TiTaMoIr in F-43m, no. 216 / SCAN / density of states within about 0.2 eV of the Fermi energy: 0.239 states/eV per atom / Fermi velocity averaged over the Fermi surface: 4.630 10⁵ m/s
HfAlIr2 in Fm-3m, no. 225 / r²SCAN+rVV10 / density of states within about 0.2 eV of the Fermi energy: 0.865 states/eV per atom / Fermi velocity averaged over the Fermi surface: 3.375 10⁵ m/s
W4CuAgGa2 in Pm, no. 6 / r²SCAN / density of states within about 0.2 eV of the Fermi energy: 0.415 states/eV per atom
NiAgGa4 in P4/mmm, no. 123, uniaxial [001] strain of -2% / r²SCAN / density of states within about 0.2 eV of the Fermi energy: 0.325 states/eV per atom / stress along the uniaxial loading direction (positive for tension): -0.994 GPa
H-phase Ti2AlC / WC / density of states within about 0.2 eV of the Fermi energy: 0.345 states/eV per atom
SrCaIrRh3 in R3m, no. 160, (11-20) in-plane biaxial strain of +2% / r²SCAN / density of states within about 0.2 eV of the Fermi energy: 1.006 states/eV per atom / elastic strain energy: 9.802 meV per atom / mean in-plane stress (negative in compression): 4.059 GPa
NbIrAgAl in P42/mmc, no. 131 / SCAN / density of states within about 0.2 eV of the Fermi energy: 0.461 states/eV per atom
Mg4AuCu2Al in C2/m, no. 12, +0.75% shear deformation between [100] and [010] / r²SCAN / density of states within about 0.2 eV of the Fermi energy: 0.265 states/eV per atom
LiSc4Ru2 in R-3m, no. 166 / HSE06 / density of states within about 0.2 eV of the Fermi energy: 0.543 states/eV per atom / shear modulus (VRH average): 22.40 GPa / VRH-averaged elastic modulus E: 62.25 GPa / elastic stiffness constant C11: 121.0 GPa / elastic stiffness constant C12: 80.73 GPa / elastic stiffness constant C13: 78.01 GPa
MgCuZn2O4 in I-42m, no. 121 / PBEsol / density of states within about 0.2 eV of the Fermi energy: 0.636 states/eV per atom / spin polarization P close to the Fermi level: -95.32 % / maximum site-projected spin moment: 0.560 Bohr magnetons
AsAl3N3Sb in Cm, no. 8 / r²SCAN+SOC / density of states within about 0.2 eV of the Fermi energy: 0.050 states/eV per atom
Ta3MoC4 in I4/mmm, no. 139 / r²SCAN+SOC / density of states within about 0.2 eV of the Fermi energy: 0.393 states/eV per atom
Zr2GeC MAX phase in P63/mmc, +1.5% biaxial strain in the (0001) plane / r²SCAN / density of states within about 0.2 eV of the Fermi energy: 0.382 states/eV per atom / elastic strain energy: 6.198 meV per atom / mean in-plane stress (negative in compression): 3.944 GPa
MnRhCoSi in F-43m / LDA / density of states within about 0.2 eV of the Fermi energy: 0.407 states/eV per atom / Fermi velocity averaged over the Fermi surface: 4.341 10⁵ m/s / spin polarization P close to the Fermi level: 28.87 % / maximum site-projected spin moment: 3.136 Bohr magnetons / MAE per atom (> 0 for easy axis): 0.000 meV per atom / magneto-crystalline anisotropy energy (MAE) per volume (positive values favour an easy axis): 0.000 MJ/m³
TiMoS4 in P-6m2, no. 187 / LDA / density of states within about 0.2 eV of the Fermi energy: 0.282 states/eV per atom
WMo2Te6 in C2/m, no. 12, (001) in-plane biaxial strain of +1.2% / HSE06 (remark: doubtful: the average over energy may be far from the value at the Fermi level itself, and can even change the other way) / density of states within about 0.2 eV of the Fermi energy: 0.464 states/eV per atom
ZrWCSi in R3m, no. 160 / LDA / density of states within about 0.2 eV of the Fermi energy: 0.321 states/eV per atom / Fermi velocity averaged over the Fermi surface: 3.185 10⁵ m/s
BaPdSb in P63/mmc, no. 194 / PBEsol+SOC / density of states within about 0.2 eV of the Fermi energy: 0.884 states/eV per atom
NiAl4 in I4/m, no. 87, (001) plane strained biaxially by +2.4%, remaining dimensions unchanged / OFR2 / density of states within about 0.2 eV of the Fermi energy: 0.435 states/eV per atom
CdRuNi2C in P4/mmm, no. 123 / PBEsol / density of states within about 0.2 eV of the Fermi energy: 0.413 states/eV per atom / shear modulus (VRH average): 100.9 GPa / VRH-averaged elastic modulus E: 263.7 GPa / elastic stiffness constant C11: 354.1 GPa / elastic stiffness constant C12: 168.8 GPa / elastic stiffness constant C13: 125.7 GPa
molybdenum in Fm-3m, no. 225 / HSE03 / density of states within about 0.2 eV of the Fermi energy: 1.070 states/eV per atom / Fermi velocity averaged over the Fermi surface: 6.104 10⁵ m/s
La2Ru3CoGa4 in P-4m2, no. 115 / optB88-vdW / density of states within about 0.2 eV of the Fermi energy: 0.496 states/eV per atom
Rb2CuNiCl6 in P-3m1, no. 164, (0001) in-plane biaxial strain of -1% / PBEsol (remark: doubtful: the average over energy may be far from the value at the Fermi level itself, and can even change the other way) / density of states within about 0.2 eV of the Fermi energy: 0.717 states/eV per atom
Mn4PdNi in Amm2, no. 38 / PBEsol / density of states within about 0.2 eV of the Fermi energy: 1.184 states/eV per atom
Co3CuAl3 in R3m, no. 160, uniaxial [0001] strain of -1.5% / GAM / density of states within about 0.2 eV of the Fermi energy: 0.685 states/eV per atom / spin polarization P close to the Fermi level: -53.94 % / maximum site-projected spin moment: 1.889 Bohr magnetons
Ni3In in P63/mmc, no. 194, [0001] axis strained by -2.4%, remaining dimensions unchanged / PBEsol / density of states within about 0.2 eV of the Fermi energy: 1.073 states/eV per atom / spin polarization P close to the Fermi level: -34.17 % / maximum site-projected spin moment: 0.162 Bohr magnetons / elastic strain energy: 7.272 meV per atom / stress along the uniaxial loading direction (positive for tension): -8.308 GPa
Ni2Te in P63/mmc, no. 194 / PBEsol / density of states within about 0.2 eV of the Fermi energy: 0.824 states/eV per atom / shear modulus (VRH average): 26.03 GPa / VRH-averaged elastic modulus E: 73.37 GPa / elastic stiffness constant C11: 173.2 GPa / elastic stiffness constant C12: 154.5 GPa / elastic stiffness constant C13: 101.7 GPa
antiperovskite Sc3InN, under 3 GPa / r²SCAN / density of states within about 0.2 eV of the Fermi energy: 0.464 states/eV per atom
Mg4CuGa in I422, no. 97, (110) in-plane biaxial strain of +2.4% / rSCAN / density of states within about 0.2 eV of the Fermi energy: 0.329 states/eV per atom
Lu3Pb7 in Cmmm / v2-sregTM (remark: doubtful) / density of states within about 0.2 eV of the Fermi energy: 0.471 states/eV per atom
TiPt5P in P4/mmm, no. 123, (001) in-plane biaxial strain of +2% / MS2 / density of states within about 0.2 eV of the Fermi energy: 0.624 states/eV per atom
ZrAu3 in Pmmn, no. 59, (010) plane strained biaxially by +3%, remaining dimensions unchanged / OFR2 / density of states within about 0.2 eV of the Fermi energy: 0.553 states/eV per atom